Formula	Space group	System	Functional	Remark	Surface energy [J/m2]
Ba4SbTe2Br	I4/mmm	(100) surface, 6.9 Å film	r2SCAN	-	0.3
tetragonal Zn4Ni2Y	#139	(1 0 1) facet, slab thickness = 11.7 Å	LDA	doubtful: it includes the strain energy of another functional's geometry	1.8
orthorhombic RhTiSi	#62	(1 0 0) facet, slab thickness = 12.4 Å	SCAN+rVV10	doubtful: it includes the strain energy of another functional's geometry	2.8
orthorhombic PtY2Si	#38	(0 1 0) facet, slab thickness = 5.9 Å	rev-vdW-DF2	doubtful: it includes the strain energy of another functional's geometry	1.6
hexagonal PtY2As2	#186	(11-20) facet, slab thickness = 8.5 Å	PBEsol	-	1.3
tetragonal AlMoSb	#107	(1 0 0) facet, slab thickness = 8.6 Å	r2SCAN	-	2.0
SrMg2PtIn	I4mm	(100) surface, 10.9 Å film	r2SCAN	-	0.8
tetragonal ZnRu5Nb4	#123	(1 0 1) facet, slab thickness = 12.3 Å	vdW-DF3-opt2	doubtful: it includes the strain energy of another functional's geometry	2.8
Sc2SbS	R-3m	(10-10) surface, 9.9 Å film	r2SCAN	-	1.1
orthorhombic Cr3WV2	#65	(1 0 0) facet, slab thickness = 8.3 Å	PBEsol	-	3.4
Al2NP	Cm	(010) surface, 3.5 Å film	r2SCAN	-	0.8
rhombohedral PdTe	#160	(11-20) facet, slab thickness = 5.5 Å	PBEsol	-	0.6
orthorhombic Pd3Sr2	#64	(1 1 0) facet, slab thickness = 7.2 Å	PBEsol	-	1.1
rhombohedral AuCaBa2	#160	(11-20) facet, slab thickness = 8.9 Å	PBEsol	-	0.4
cubic CuNiMg2	#225	(1 1 0) facet, slab thickness = 4.3 Å	r2SCAN+rVV10	doubtful: it includes the strain energy of another functional's geometry	1.2
tetragonal Zn4ScLa3	#123	(1 1 0) facet, slab thickness = 9.8 Å	HSE03	doubtful: it includes the strain energy of another functional's geometry	0.8